First-principles data

DFT-r2SCAN gives CuSbSF2 [Cmcm] an electron effective mass m* of 0.54 m₀.
DFT-HSE06 gives MgCd3Se4 [P-43m] an electron effective mass m* of 0.14 m₀.
DFT-r2SCAN gives Zn3Be2SSe4 [No. 119] an electron effective mass m* of 0.21 m₀.
mBJ predicts that SnPbGe4Si10 [Amm2] (remark: doubtful) has an electron effective mass m* of 0.26 m₀.
DFT-r2SCAN predicts that GaIn3K4S8 [No. 1] has an electron effective mass m* of 0.36 m₀.
GAM gives Si11Ge [No. 5] (remark: doubtful) an electron effective mass m* of 0.23 m₀.
r2SCAN+SOC gives LaK3F6 [No. 12] an electron effective mass m* of 0.61 m₀.
DFT-PBEsol predicts that Al4CdSbAs3Se [No. 6] has an electron effective mass m* of 0.10 m₀.